According to r2SCAN+U, Ca4Fe9O17 (No. 1) has a magnetic moment of 0.00 μB per atom. At the r2SCAN meta-GGA level, ordered MgSn0.5Si0.5N2 (No. 121) shows a static k value of 8.9. At the r2SCAN+rVV10 level, K4ZrTe4 (P42/nmc) (at 300 K) shows a grain-interior phonon thermal conductivity parallel to a at 100 nm grain size of 0.42 W m⁻¹ K⁻¹, an intragrain lattice thermal conductivity along b for a grain size of 100 nm of 0.42 W m⁻¹ K⁻¹ and a lattice thermal conductivity κL of an individual 100 nm crystallite along the c axis of 0.33 W m⁻¹ K⁻¹. According to r2SCAN meta-GGA, GeSc4Se3 (No. 139) has a F_vib(50 K) of 32 meV per atom, a F_vib(100 K) of 29 meV per atom, a F_vib(200 K) of 12 meV per atom, a F_vib(298 K) of -16 meV per atom, a F_vib(600 K) of -145 meV per atom and a F_vib(1000 K) of -376 meV per atom. At the r2SCAN meta-GGA level, gamma-Ag3IS shows an upper limit of the phonon spectrum of 263 cm^-1 and a highest LO phonon frequency at Γ of 262 cm^-1. At the r2SCAN + spin-orbit coupling level, holes in Cd2O3Zn (No. 44) (remark: The undoped crystal's own electrons and holes change the coefficient by 10 μV/K or more up to 10¹⁸ per cm³ at 300 K, up to 10²⁰ at 600 K and up to 10²⁰ at 900 K, and the second set's often at heavier doping and lower temperature too. Those values, of which some even have their sign reversed, hang on the gap, and on giving electrons and holes the same relaxation time. r2SCAN usually makes a gap too narrow. HSE06 gives these bands a gap of 1.25 eV) shows a Seebeck coefficient α for a doping density of 1e+18/cm³ at 600 K of -137 μV K⁻¹, a Seebeck coefficient α for a doping density of 1e+19/cm³ at 600 K of 88 μV K⁻¹, a Seebeck coefficient α for a doping density of 1e+20/cm³ at 600 K of 354 μV K⁻¹ and a Seebeck coefficient α for a doping density of 1e+21/cm³ at 600 K of 182 μV K⁻¹. At the r2SCAN+rVV10 level, GaTe (No. 160) (at T = 600 K) shows a third-order force as a percentage of the second-order force for classical thermal displacements of 26, a % of heat-carrying phonon scattering from 4ph processes of 21 and a percentage of κ_lat carried by phonon coherences of 1. At the r2SCAN+rVV10 level, half-Heusler CdLiSb shows a root-mean-square displacement of Li along one axis at 0 K of 0.102 Å, a root-mean-square displacement of Cd along one axis at 0 K of 0.046 Å and a root-mean-square displacement of Sb along one axis at 0 K of 0.040 Å. According to r2SCAN+rVV10, C10H14MnN8O2 (No. 2) has a mean vibrational wavenumber of the Mn sublattice of 175 cm^-1, a mean vibrational wavenumber of the C sublattice of 816 cm^-1, a mean vibrational wavenumber of the O sublattice of 475 cm^-1, a mean vibrational wavenumber of the N sublattice of 627 cm^-1 and a mean vibrational wavenumber of the H sublattice of 1657 cm^-1. At the HSE06 + spin-orbit coupling level, electrons in orthorhombic O4SiSr2 shows a Seebeck coefficient α for a doping density of 1e+18/cm³ at 900 K of -530 μV K⁻¹, a Seebeck coefficient α for a doping density of 1e+19/cm³ at 900 K of -333 μV K⁻¹ and a Seebeck coefficient α for a doping density of 1e+20/cm³ at 900 K of -152 μV K⁻¹. At the r2SCAN + spin-orbit coupling level, electrons in CMgN2 (No. 166) shows a peak relaxation-time-normalized power factor at 300 K of 15 ×10¹⁰ W/(m K² s), a peak relaxation-time-normalized power factor at 600 K of 41 ×10¹⁰ W/(m K² s) and a peak relaxation-time-normalized power factor at 900 K of 72 ×10¹⁰ W/(m K² s). According to r2SCAN meta-GGA, LaPtSi2 (Cmcm) has a pressure derivative of the highest mode frequency of 5.9 cm-1/GPa, a mode Grüneisen parameter γ(ω_max) of 1.98, a smallest Gruneisen parameter of phonon modes at 50 cm-1 and above of 0.5 and an elastic bulk modulus of 124 GPa.